{"compound": "Th3Bi2Te", "space_group": "#123", "method": "r2SCAN+rVV10", "V/N [Å3/atom]": 29.6}
{"compound": "jadeite (NaAlSi2O6)", "space_group": "#15", "experiment": "formation enthalpy -3.1433 eV/atom (jadeite, 298 K)", "method": "DFT (r2SCAN)", "enthalpy of formation [eV/atom]": -3.01}
{"compound": "Li3Ir2Pd", "space_group": "#187", "method": "DFT (PBEsol)", "phonon-limited resistivity along the most conductive direction at 300 K, including spin-orbit coupling [uOhm cm]": 6.49, "maximum-to-minimum directional resistivity ratio including the spin-orbit interaction": 88.62, "phonon contribution to the resistivity at 77 K (Ziman formula, spin-orbit effects included) [uOhm cm]": 1.63, "temperature coefficient of the phonon-limited resistivity at 300 K with spin-orbit coupling [% per K]": 0.36, "τ_Drude (300 K, SOC) [fs]": 15.9, "Drude plasma frequency ωp from PBEsol with SOC [eV]": 5.64}
{"compound": "Li2GeSe3", "space_group": "#36", "method": "r2SCAN, of the electrons alone", "real part of the refractive index": 2.270, "n_max − n_min": 0.158}